Calculated properties

Task: estimate the r2SCAN+U+rVV10 result for a (10-2) slab of K₂Co(CO₃)₂·4H₂O in P2₁/c (H-terminated, with K beneath, from the bulk band edges).
Answer: EA 1.08 eV

Task: estimate the r2SCAN+U result for the (110) surface of Co2IrO6 in P42/mnm (ending in O (out of 3 O) over 2 O (out of 3 O) and Co4Ir2O6).
Answer: surface energy 1.54 J/m^2

Task: estimate the hybrid DFT (HSE06) result for a N antisite on the B site adjacent to a B monovacancy in hexagonal BN (remark: N_B–v_B(+3) can rearrange into a lower defect; a lower state of N_B–v_B(+3) may be missing; N_B–v_B(+3) may not be converged; N_B–v_B(+2) may not be converged).
Answer: (2+/3+) defect level above the top of the valence band 0.11 eV and (2+/3+) defect level below the bottom of the conduction band 5.44 eV

Q: What does DFT (r2SCAN) give for a (120) slab of Gd₂O₆W in P2₁2₁2₁ (terminated by 2 O, with O beneath, from the bulk band edges)?
A: The valence band maximum below the vacuum level is 7.02 eV.

Task: estimate the r2SCAN with HSE06 band edges result for H in an interstitial position in CuNbS₃ in Pnma.
Answer: number of unpaired electrons in the +1 charge state 0.00 and number of unpaired electrons in the 0 charge state 1

Task: estimate the DFT (r2SCAN) result for a (01-12) slab of Ni₃Pd₂ in R-3m (Pd-terminated, with Ni beneath).
Answer: magnetization integrated within the sphere around each topmost Ni atom 1.11 Bohr magnetons

Q: What does DFT (r2SCAN) give for a neutral Si monovacancy in AsBSi₂ in I-42d (Si-rich conditions)?
A: The defect formation energy is 3.16 eV.

Task: estimate the DFT (r2SCAN) result for dilute Y on the Mo site in Mo₁₅S₁₉ in P6₃/m.
Answer: dissolution energy at saturation 1.41 eV and volume change 3.4 Å³ per solute atom

Task: estimate the DFT (r2SCAN) result for a small electron polaron in orthorhombic LaO₃Rh (remark: no self-trapped carrier was found).
Answer: energy gain upon self-trapping 0.00 eV

Q: What does r2SCAN+rVV10 with HSE06 band edges give for an As antisite on the In site in AlAs₃In₂ in I-4m2?
A: The luminescence band width at room temperature for capture of an electron by the defect with charge +1 is 0.24 eV.

Q: What does DFT (r2SCAN) give for a (100) slab of MoNTa in P4/nmm (terminated by a half layer of MoNTa, with MoNTa beneath)?
A: The surface energy is 3.25 J/m^2.

Q: What does hybrid DFT (HSE06) give for B on Ga's site next to Li on Ga's site in wurtzite GaN in P63mc (remark: the host may rearrange around B_Ga–Li_Ga(+2))?
A: The pair binding energy for Fermi energy at the valence band edge (isolated defects minus complex) is 0.96 eV.

Task: estimate the DFT (r2SCAN) result for a (101) slab of GaRh₄Sb₃Sr₂ in P-4m2 (terminated by a half layer of Sr, with RhGa beneath).
Answer: E_vac − E_F 2.72 eV

Task: estimate the HSE06 on a learned potential's paths result for Sr vacancy (V_Sr) diffusion in CuO₃Sr₂ in Immm (ion charge: 2, path: the easiest).
Answer: migration barrier 1.28 eV

Task: estimate the hybrid DFT (HSE06) result for the (010) surface of BaMnP2O7 in P-1 (ending in 2 O over Mn, from the bulk band edges).
Answer: valence band maximum below the vacuum level 6.81 eV

Task: estimate the hybrid DFT (HSE06) result for O on the N site in beta-N₄Si₃ (remark: the host may rearrange around O_N(-3); some electrons of O_N(-3) may be the host's own).
Answer: total magnetization for charge state q = -3 0 Bohr magnetons